Calculated properties

| Crystal | Space group | Functional | Result |
|---|---|---|---|
| HoCoGa5 | P4/mmm | DFT (r2SCAN) | electronic density of states at the Fermi level N(E$_{F}$) 0.25 per eV per atom |
| NiAs-type BeSe | - | DFT (r2SCAN) | m* of holes parallel to the (001) plane 2.4 m_0; hole effective mass along c 0.16 m_0 |
| CuSe6Cl2 | P-1 | r²SCAN+rVV10 | valence-band separation E$_{v1}$ − E$_{v2}$ within the VBM spin channel 0.00 eV |
| TlHg2PdBr8 | P-1 | hybrid DFT (HSE06) | calculated smallest direct gap 0.73 eV; calculated energy gap including spin-orbit interaction 0.67 eV |
| Rb$_{5}$Te$_{2}$Cl$_{2}$ | Cmce, no. 64 | r²SCAN+rVV10 | hull distance 73 meV atom⁻¹; cohesive energy per atom 2.89 eV atom⁻¹; mass per unit volume 3.54 g/cm^3; formation energy with SOC -1.577 eV atom⁻¹ |
| Ca5PdAg2 | Pbam | DFT (r2SCAN) | product of resistivity and electron mean free path along the least favourable axis 33.8 ×10⁻¹⁶ Ω m² |
| Nb2OsPtSn2 | I-42d | DFT (r2SCAN) | in-plane (ab) electron effective mass 0.31 m_0; electron effective mass along [001] 0.29 m_0 |
| MnPd$_{15}$Sn$_{4}$ | P4/mmm, no. 123 | DFT (r2SCAN) | local magnetic moment on Mn 4.21 μ_B |